Simulation summary

- Ba3Mn7O10 in Cmcm: r²SCAN+U calculated smallest direct band-gap energy Eg,dir 1.96 eV
- CoCrB2O6 in R-3, No. 148, (10-14) surface: r²SCAN+U surface energy σ 1.15 J m⁻²
- Ag3La3Sb4 in I-43d, No. 220: a learned potential, quasi-harmonic to first order, on a structure that the potential relaxed and DFT didn't thermal expansion coefficient along the c axis at 300 K from a machine-learned potential 12.5 ppm/K
- chalcopyrite copper aluminum disulfide, temperature: 300: Boltzmann equation in the hybrid HSE06 κl,avg (HSE06, T = 300 K) 6.1 W m⁻¹ K⁻¹, lowest directional lattice thermal conductivity at 300 K from the Boltzmann transport equation with HSE06 6.05 W m⁻¹ K⁻¹, max-to-min anisotropy ratio of the phonon thermal conductivity at 300 K from HSE06 BTE calculations 1.01, avg. phonon linewidth/frequency (300 K, BTE, HSE06) 2.58 %, relative coherence contribution to the lattice thermal conductivity at 300 K (BTE, HSE06) 2.21 %
- Pb3TlCa4 in Im-3m, No. 229: r2SCAN photon-energy span of the hyperbolic band 0.00 eV, C*ab 26, L* colour parameter 85, red–green coordinate a* 2, colour coordinate b* 26, minimum plasma energy over polarizations 6.37 eV
- TiWO5 in Amm2, no spin: HSE06 cell volume per atom 12.8 Å³ per atom
- HgGeSe3 in P2221, No. 17: r²SCAN+rVV10 magnetic moment per atom 0.00 μ_B/atom
- ThPt2Se4 in I41/a, No. 88: r²SCAN+D4 cell volume per atom 22.9 Å³ per atom
- Ta2W3Si10 in C2/m, (201) surface: r2SCAN surface energy σ 2.36 J m⁻²
- CuSbTe2 in Pnma, temperature: 600, carriers: holes, doping: 19: r2SCAN μh (AMSET, 600 K, second-best axis) 11 cm² V⁻¹ s⁻¹, relative contribution of polar optical phonons to hole scattering in the pure crystal at 600 K 93 %, polar optical phonon scattering rate of holes in the pure crystal at 600 K 109.4 per ps, AMSET carrier mobility at a p-type doping level of 10¹⁹ cm⁻³ and T = 600 K 12 cm² V⁻¹ s⁻¹, hole conductivity σp from AMSET (10¹⁹ holes/cm³, 600 K) 31 S/cm, p-type PF_max (AMSET, best axis, 600 K) 34.5 μW/(cm K²)
- LuYGaSbO7 in C2/c: r2SCAN ρ 7.09 g cm⁻³, decomposition energy ΔEd (compound minus competing phases) -13 meV per atom, atomisation energy per atom 5.89 eV/atom
- SnHo4Te3 in I4/mmm, No. 139, (100) surface: r²SCAN+rVV10 work function Φ 3.24 eV